Calculated properties

- MnAl5 [P-62m], (10-10) surface, 16.2 Å film: PET-OMat-S (machine-learned potential) γ_surf 1.19 J m⁻²
- Cr4SnS8 [F-43m, cubic], (001) slab, 15.0-Å-thick slab: DFT (LDA) (remark: doubtful: it includes the strain energy of another functional's geometry) γ_surf 0.50 J m⁻²
- Ca2PdAu [P21/m], (010) surface, 6.7 Å film: r2SCAN+SOC (remark: doubtful: it includes the strain energy of another functional's geometry) γ_surf 0.90 J m⁻²
- Mg2IrZn2 [C2/c, monoclinic], (001) slab, 6.6-Å-thick slab: PET-OMAD-S (machine-learned potential) γ_surf 1.28 J m⁻²
- Y4ZnGa3 [Imm2, orthorhombic], (100) slab, 4.0-Å-thick slab: DFT-r2SCAN γ_surf 1.26 J m⁻²
- NbAsO5 [P4/n, tetragonal], (100) slab, 16.5-Å-thick slab: MS0 (remark: doubtful: it includes the strain energy of another functional's geometry) γ_surf 1.05 J m⁻²
- ScBiO3 [P21/c, monoclinic], (010) slab, 11.1-Å-thick slab: DFT-HSE06 γ_surf 0.93 J m⁻²
- InAlAsSb [R3m], (11-20) surface, 8.6 Å film: DFT (LDA) (remark: doubtful: it includes the strain energy of another functional's geometry) γ_surf 0.59 J m⁻²